Computed values

1. In2Te, film with its surfaces parallel to the (110) planes, about 12 Å thick, with gold in place of the outermost indium: HISS computed bandgap 0.00 eV
2. ordered PbS0.2Se0.4Te0.4 in C2/m, (010) facet, 8.8 Å thick: hybrid DFT (HSE06) computed bandgap 1.59 eV